Calculated properties

When the (100) tetragonal LiCdPSe<sub>4</sub> surface (I-4) (9.3 Å thick film) is calculated with DFT (LDA), the conduction band minimum below the vacuum level is 3.93 eV. We ran DFT-r2SCAN on the (100) tetragonal ordered Mg<sub>0.2</sub>Cd<sub>0.8</sub>Se surface (I-4) (4.8 Å thick film) and found that its conduction band minimum below the vacuum level is 4.29 eV. When the (100) triclinic BaI<sub>4</sub> surface (P-1) (17.2 Å thick film) is calculated with MS1, the conduction band minimum below the vacuum level is 4.30 eV. When the (110) surface of Fr2ScInCl6 (Fm-3m) (15.4 Å film) is calculated with MS0, the conduction band minimum below the vacuum level is 2.70 eV. When the (10-10) trigonal RbKNaSb surface (P-3m1) (14.6 Å thick film) is calculated with HISS, the conduction band minimum below the vacuum level is 2.31 eV. When the (111) fluorite CeO<sub>2</sub> surface (9.3 Å thick film) is calculated with DFT-r2SCAN, the conduction band minimum below the vacuum level is 4.40 eV. Experiment gives CeO2 (Fm-3m) an electron affinity of 4 eV (from conduction band minimum versus vacuum). We ran revTPSS on the (11-20) trigonal MgAcReO<sub>6</sub> surface (P312) (7.9 Å thick film) and found that its conduction band minimum below the vacuum level is 5.04 eV. We ran DFT (LDA) on the (010) orthorhombic RbBeCl<sub>3</sub> surface (Cmc2<sub>1</sub>) (20.6 Å thick film) and found that its conduction band minimum below the vacuum level is 2.20 eV. When the (11-20) rhombohedral KLuO<sub>2</sub> surface (R-3m) (5.0 Å thick film) is calculated with GAM, the conduction band minimum below the vacuum level is 2.00 eV. When a 2D sheet of monoclinic PVS<sub>4</sub> (C2/m) (2 monolayers) is calculated with HSE06+D3(BJ) (remark: doubtful), the conduction band minimum below the vacuum level is 5.37 eV. We ran BEEF-vdW on the (010) monoclinic ordered Rb<sub>0.4</sub>Na<sub>0.6</sub>Br surface (C2/m) (8.9 Å thick film) and found that its conduction band minimum below the vacuum level is 2.54 eV. We ran DFT-PBEsol on the (11-20) lithium niobate-type MgTiO<sub>3</sub> surface (10.1 Å thick film) and found that its conduction band minimum below the vacuum level is 4.12 eV. We ran HISS on the (110) tetragonal K<sub>2</sub>NiO<sub>2</sub> surface (I4/mmm) (8.3 Å thick film) and found that its conduction band minimum below the vacuum level is 0.95 eV. We ran DFT (LDA) on the (100) monoclinic AgBS<sub>2</sub> surface (P2<sub>1</sub>) (13.0 Å thick film) and found that its conduction band minimum below the vacuum level is 4.49 eV. We ran TASK on a sheet of Y2OBr2 and found that its conduction band minimum below the vacuum level is 3.64 eV. When a sheet of H3CdSI3 (P1) (1 layer) is calculated with rVV10 (remark: doubtful), the conduction band minimum below the vacuum level is 3.28 eV. When the (110) surface of MgSiO3 post-perovskite (Cmcm) (7.7 Å film) is calculated with r²SCAN+rVV10, the conduction band minimum below the vacuum level is 2.91 eV. We ran rVV10 on a 2D sheet of rhombohedral ScI<sub>3</sub> (R-3) (2 monolayers) and found that its conduction band minimum below the vacuum level is 4.30 eV. We ran DFT-r2SCAN on the (010) orthorhombic CaPb<sub>2</sub>Te<sub>3</sub> surface (Immm) (9.6 Å thick film) and found that its conduction band minimum below the vacuum level is 3.33 eV. We ran DFT-HSE06 on a 2D sheet of VSe<sub>2</sub>H and found that its conduction band minimum below the vacuum level is 3.98 eV. When the (100) surface of Si2GeSn (Ama2) (12.1 Å film, hydrogen-capped) is calculated with TPSS, the conduction band minimum below the vacuum level is 3.71 eV. We ran r²SCAN+D3(BJ) on a sheet of ZrTiSnS6 (R3) (2 layers) (remark: doubtful: the cells may differ in a second way, such as a distortion that only some of them made, so their differences needn't come from the stated change) and found that its conduction band minimum below the vacuum level is 5.92 eV. We ran TASK on the (010) orthorhombic ordered Sn<sub>0.25</sub>Si<sub>0.25</sub>Ge<sub>0.5</sub> surface (Pmc2<sub>1</sub>) (hydrogen-terminated film, 21.3 Å thick) and found that its conduction band minimum below the vacuum level is 3.41 eV. We ran DFT-HSE06 on the (100) orthorhombic ordered HgSe<sub>0.5</sub>Te<sub>0.5</sub> surface (Pmn2<sub>1</sub>) (9.0 Å thick film) and found that its conduction band minimum below the vacuum level is 4.27 eV.